compound & symmetry & case & method & remark & result \\
\hline
pristine (100) surface of TiN & - & reaction [C4H7O]* + Hf(NMe2)4 → NMe2* + [C4H7O]Hf(NMe2)3* (Hf(NMe2)4 = tetrakis(dimethylamido)hafnium) at a full inhibitor layer of butanal (bound by butanal → C4H7O* + ½ H2; 5.6 per nm²), supercell area 1.78 nm², p$_{gas}$ = 10 Pa & transition-state theory on optB88-vdW//r²SCAN+rVV10 & not checked against measurements; from a constrained structure, not a true saddle; the final products' energy is unknown; with estimated vibrations & log10 of the net rate per site in s⁻¹, ignoring competing reactions (150 °C) -41.6; log10 of the net rate per site in s⁻¹, ignoring competing reactions (250 °C) -35.1; log10 of the net rate per site in s⁻¹, ignoring competing reactions (350 °C) -30.6 \\
gaseous Ta(NtBu)(NEtMe)2⁺ & - & singlet, rearranged, cation of: (tert-butylimido)bis(ethylmethylamido)tantalum & ωB97X-D3(BJ) & - & Hirshfeld charge on the Ta atom 0.75 e \\
amorphous InGaZnO_x (In/Ga/Zn molar ratio 10/1/1) & - & In atom (bonded to 6 O; 3.98 Å from the defect) at interstitial H (charge -1; as H on metal; nearest metals Zn at 1.8 Å, In at 2.0 Å, In at 2.1 Å, Zn at 3.2 Å and In at 3.3 Å) & r²SCAN & not checked against measurements; a learned potential made the glass; usually not the lowest form at this charge; without the cell's charged background, about 0.2 eV higher per unit of positive charge; with the core hole its sign may differ & initial-state In 1s binding-energy shift (relative to its element's mean in the defect-free film) -0.12 eV; initial-state In 1s binding-energy shift (relative to the same atom without the defect) -0.03 eV \\
subsurface interstitial O under the Ir(111) surface & - & the most weakly bound atom of an adsorbed layer of 5.2 O atoms/nm² (3 per cell), with the others left on the surface, most stable site up to 2.15 Å deep & rev-vdW-DF2 & - & height of O above the clean surface's top atoms -0.36 Å; distance from O to the nearest Ir 1.91 Å; distance from O to the nearest other O of the layer 2.54 Å; Bader charge of O -0.86 e \\
[VF$_{4}$(H$_{2}$O)$_{2}$]⁻ anion in water & - & geometry: octahedral, multiplicity: 3 & ωB97M-V/SMD//B3LYP-D4 with 12 explicit outer waters & - & total intrinsic atomic orbital charge on the outer waters -0.07 e \\
aqueous Si(NH$_{2}$)$_{2}$(OH)-OSiH$_{3}$ + HF + H$_{3}$O⁺ reaction (Si–O cleavage, silicon oxynitride cluster model) & - & 3 extra explicit H2O, [preassociated etchant] = 1 M, associative mechanism & r²SCAN-D4/SMD//B3LYP-D4 & this method missed its lab check; probably overstates the barrier, as another protonated group would leave first & Gibbs energy barrier at 25 °C (largest rise from the reactants or any minimum reached first) 35.0 kJ/mol; log10 of the Eyring rate per bond in s⁻¹ (25 °C, 1 mol/L of preassociated etchant) 6.7 \\
W(110) (clean surface) & - & reaction [C4H10O3P]H* + MoOCl4 → [C4H10O3P]MoOCl3* + HCl at a full inhibitor layer of butylphosphonic acid (bound by BuPO3H2 → PC4H10O3* + ½ H2; 5.4 per nm²), surface cell area 1.48 nm² & rev-vdW-DF2//r²SCAN+rVV10 & not checked against measurements; from a constrained structure, not a true saddle; its electronic state is in doubt & transition-state energy (relative to the separated reactants) 1.40 eV \\
Ta$_{2}$N & P-31m & Mo diffusion by exchange with a vacancy, substitutional on the Ta site, paired with V_Ta & r²SCAN & - & Bader charge of Mo (in the lowest state) 0.38 e; magnetic moment of Mo (in the lowest state) 0.0 μB; relaxation volume (in the lowest state) -5.7 Å³; shortest Mo-N distance (in the lowest state) 2.11 Å \\
Y,Nb-codoped polar orthorhombic HfO$_{2}$ (Pca2₁) with 3.12% Y and 3.12% Nb on the cation sites & - & zero external stress, one Hf$_{30}$YNbO$_{64}$ SQS supercell, one domain, index 1 for the long axis and 3 for the polar axis, pointing along P relative to fluorite & GGA-PBEsol & not checked against measurements & elastic constant C11 381 GPa; elastic constant C22 393 GPa; elastic constant C33 382 GPa; elastic constant C23 130 GPa; elastic constant C13 116 GPa; elastic constant C12 150 GPa \\
L12 LuAl$_{3}$ & - & DFT-r2SCAN optimised crystal structure & r²SCAN + Boltzmann transport with a constant relaxation time & this method missed its lab check on Hall coefficients for a constant mean free path & ordinary weak-field Hall coefficient at 295 K (negative if electron-like) -2.56 ×10⁻¹⁰ m³/C \\
SrPb & Cmcm & r2SCAN structure, axes c < a < b & r²SCAN + spin-orbit coupling & - & ballistic conductance per area (across the (111) plane) 0.213 ×10¹⁵ S/m² \\
gas-phase dissociative ionization e⁻ + IMe → C5H7N2⁺ (SMILES [CH2]n1[c-][n+](C)cc1) + H + 2 e⁻ & - & parent molecule: 1,3-dimethylimidazol-2-ylidene & B2GP-PLYP-D3(BJ)//ωB97X-D3(BJ) & this method's mean absolute error is over its lab check's limit & thermochemical threshold energy at 0 K 10.71 eV \\